DFT results

Compound & System & Functional & Remark & Indium-115 quadrupolar coupling C_Q [MHz] \\
\hline
amorphous InGaZnO4 & In atom (bonded to 5 O; 3.90 Å from the defect) at an O vacancy (charge +2; the missing O was bonded to 1 In, 1 Ga and 2 Zn; nearest metals Zn at 2.2 Å, Zn at 2.4 Å, In at 2.4 Å, Ga at 3.0 Å and In at 3.6 Å) & HSE06 on r2SCAN geometries & such values missed their lab check, which had only other elements; a learned potential made the glass; includes a lasting rearrangement of the glass & -165 \\